rock salt ZnO in No. 225 by rigid-ion Morse (force field) → energy relative to the wurtzite structure -57.01 meV/atom